CsKScInCl6 (space group No. 146) / r2SCAN+D3(BJ) / computed band gap: 3.02 eV
MoPt2Cu (space group No. 47) / mBEEF / density of states within about 0.2 eV of the Fermi level: 0.657 states/eV per atom / mean Fermi velocity: 4.926 10⁵ m/s
Zr2Cd3 (space group P4/nmm), on the lattice of Zr2Au3 / DFT-r2SCAN / lowest optical phonon at the zone centre (negative if imaginary): 18.01 cm⁻¹
AgNi2AlO4 (space group I-42m), +2.4% biaxial strain in the (110) plane, other dimensions held / SevenNet-l3i5 (machine-learned potential) / lowest optical phonon at the zone centre (negative if imaginary): 46.68 cm⁻¹
PbF3 (space group No. 225) / DFT-PBEsol / volume: 22.6 Å³ per atom
CsTlTaSI5 (space group Imm2) / rMS-RPBEl (remark: doubtful: it relaxed to a cell whose proportions differ from the given one's by over 8%) / computed band gap: 1.40 eV
Cu2ZnSiSSe3 (space group No. 8), -0.8% biaxial strain parallel to (001) / PBE0 / lowest optical phonon at the zone centre (negative if imaginary): 68.64 cm⁻¹
M-type lutetium tantalate (space group No. 15) / r2SCAN+rVV10 / computed band gap: 4.59 eV
RaPdCl6 (space group No. 166) / optB86b-vdW / volume: 25.6 Å³ per atom
Sc2Ni2GeSi (space group No. 187) / DFT-PBEsol / shear modulus (Hill average): 75.96 GPa / Young's modulus (Hill average): 191.2 GPa / elastic constant C11: 282.8 GPa / elastic constant C12: 114.1 GPa / elastic constant C13: 79.85 GPa / elastic constant C33: 148.6 GPa
CoNi2Cu (space group R-3m) / DFT-HSE06 / net magnetic moment: 0.89 μB per atom
Cs2LaAgBr6 (space group No. 225) / DFT-r2SCAN / volume: 38.1 Å³ per atom
Mg2C3 (space group C2/m), +1.5% biaxial strain in the (100) plane / DFT-r2SCAN / lowest optical phonon at the zone centre (negative if imaginary): 218.2 cm⁻¹
ScZn3AlO6 (space group No. 160) / DFT (LDA) / volume: 10.9 Å³ per atom
SnGeS4 (space group No. 112), lattice fixed to that of SnGeSe4 / PBEsol0 / computed smallest direct gap: 2.859 eV
Nb (space group Fddd) / PBEsol+DMFT / largest lasting moment of a d shell in the paramagnet: 0.104 μB / largest instantaneous moment of a d shell: 1.735 μB / mass enhancement of the quasiparticles: 1.113
MnP-type PdSi (space group Pnma), -1.2% biaxial strain in the (100) plane / optB88-vdW / density of states within about 0.2 eV of the Fermi level: 0.281 states/eV per atom
MoAg2Cu (space group I4/mmm) / DFT-PBEsol / formation energy: 0.63 eV per atom
VAu5 (space group No. 10), +1.5% biaxial strain parallel to (001) / LDA (VWN) / density of states within about 0.4 eV of the Fermi level: 0.760 states/eV per atom / largest spin moment on one atom: 2.245 μB
HfScCu (space group I4mm), on the lattice of HfTiCu / MS2 / computed band gap: 0.00 eV
SnGeSb2S5 (space group No. 160) / vdW-DF3-opt1 / density of states within about 0.2 eV of the Fermi level: 0.119 states/eV per atom
WTaGeSi3 (space group No. 8) / PET-OMAD-S (machine-learned potential) / lowest optical phonon at the zone centre (negative if imaginary): 137.4 cm⁻¹
Al2O3 (aluminum oxide) (space group No. 148) / r2SCANh / computed band gap: 7.81 eV [measured: Al2O3 (α (sapphire), R-3c): band gap 8.8 eV]
Fe3GaSi2 (space group No. 191), +0.8% biaxial strain parallel to (0001) / DFT-r2SCAN / volume: 13.7 Å³ per atom